Task: estimate the PBE0-D3(BJ) result for gaseous YCp2Br.
Answer: electric dipole moment 3.76 D, E_HOMO -6.63 eV, theoretical E_gap (HOMO-LUMO) 4.95 eV, zero point energy 442.4 kJ mol⁻¹, standard molar entropy at 298 K 448 J/(mol K) and ω of the strongest IR band (harmonic) 802 cm-1

Task: estimate the RPBE//rev-vdW-DF2 result for NH* + O* → OH* + N* on Rh(111) (remark: not checked against measurements).
Answer: reaction energy E_rxn, non-interacting separate adsorbates 0.43 eV